Calculated properties

At the fully quasi-harmonic phonons in HSE06 (with r2SCAN's k-mesh correction) level, orthorhombic CaPt3O6 (Cmmm) shows a mean linear thermal expansion at 300 K in the full quasi-harmonic approximation by HSE06 of 4.8 10⁻⁶/K.

At the fully quasi-harmonic phonons in HSE06 (with r2SCAN's k-mesh correction) level, monoclinic GeSi2N4 (P2_1/m) shows a mean linear thermal expansion at 300 K in the full quasi-harmonic approximation by HSE06 of 1.1 10⁻⁶/K.

At the fully quasi-harmonic phonons in HSE06 (with r2SCAN's k-mesh correction) level, zincblende MgS shows a mean linear thermal expansion at 300 K in the full quasi-harmonic approximation by HSE06 of 5.6 10⁻⁶/K. Measurements on MgS (cubic, Fm-3m) find a linear thermal expansion coefficient of 14.6 10⁻⁶/K.

According to fully quasi-harmonic phonons in HSE06 (with r2SCAN's k-mesh correction), rutile GeO2 (P4_2/mnm) has a mean linear thermal expansion at 300 K in the full quasi-harmonic approximation by HSE06 of 5.3 10⁻⁶/K. Experiment gives GeO2 (P42/mnm) a linear thermal expansion coefficient of 4.51 10⁻⁶/K (tetragonal, 300 K, directional average).

At the fully quasi-harmonic phonons in HSE06 (with r2SCAN's k-mesh correction) level, hexagonal LaCuO2 (P6_3/mmc) shows a mean linear thermal expansion at 300 K in the full quasi-harmonic approximation by HSE06 of 5.1 10⁻⁶/K.

At the fully quasi-harmonic phonons in HSE06 (with r2SCAN's k-mesh correction) level, triclinic Pr2MoB2O9 (P-1) shows a mean linear thermal expansion at 300 K in the full quasi-harmonic approximation by HSE06 of 8.9 10⁻⁶/K.

At the fully quasi-harmonic phonons in HSE06 (with r2SCAN's k-mesh correction) level, GaGePN4 (R3) shows a mean linear thermal expansion at 300 K in the full quasi-harmonic approximation by HSE06 of 1.6 10⁻⁶/K.

At the fully quasi-harmonic phonons in HSE06 (with r2SCAN's k-mesh correction) level, tetragonal La3Si6N11 (P4bm) shows a mean linear thermal expansion at 300 K in the full quasi-harmonic approximation by HSE06 of 3.1 10⁻⁶/K.